Calculated properties

PBE gives Co10 Lu1 Y1 in P6/mmm, #191 a mass per unit volume of 8.65 g/cm³, an energy above the lowest-energy combination of other phases of 33 meV per atom, an E_coh of 4.99 eV/atom and a N(E_F) of 1.68 per eV per atom.